melt-quenched amorphous 85.7SnO2·9.7Ga2O3·4.6In2O3; r²SCAN+rVV10 (remark: a learned potential made the glass); mass density ρm 6.268 g/cm^3; elastic modulus 124.503 GPa; average cation coordination number 5.659; mean bond length ⟨d⟩ 2.053 Å; formation energy per atom -1.772 eV atom⁻¹
melt-quenched amorphous In19Si17Se64; r²SCAN+rVV10 (remark: a learned potential made the glass; its conductivities tend to be high); 300 K min. thermal conductivity (Cahill-Pohl) 0.30 W/(m K); Cahill–Pohl κ_min in the high-temperature limit 0.30 W/(m K); P-wave velocity VP 2.48 km s⁻¹; S-wave velocity 1.36 km s⁻¹
amorphous Sn50Ge30W20 oxide; r²SCAN+rVV10 (remark: a learned potential made the glass); optical relative permittivity ε_opt 3.61; static dielectric constant κ 11.1
amorphous Lu50Ta50 oxide; r²SCAN+rVV10 (remark: a learned potential made the glass); harmonic heat capacity at 500 K 0.318 J g⁻¹ K⁻¹; harmonic heat capacity at 600 K 0.329 J g⁻¹ K⁻¹
amorphous MgAl2O4, holes trapped by the film itself, mean over sites; HSE06 (remark: this method missed its lab check; a learned potential made the glass); vertical (Franck–Condon) +1 → 0 transition level above the VBM 2.66 eV; Ec − E_vert(+1→0) 2.52 eV
amorphous Zr69Al18Ti13 oxide; r²SCAN with HSE06's shift (remark: a learned potential made the glass); calculated Tauc bandgap Eg 4.449 eV; refractive index at 633 nm 2.150
melt-quenched amorphous P10Te10Se80; r²SCAN+rVV10 (remark: a learned potential made the glass); dens. 4.28 g/cm^3
amorphous Fe82P18; r²SCAN (remark: a learned potential made the glass); mass density ρm 7.166 g/cm^3; average coordination number Z 12.3; mean bond length ⟨d⟩ 2.567 Å; formation energy per atom -0.082 eV atom⁻¹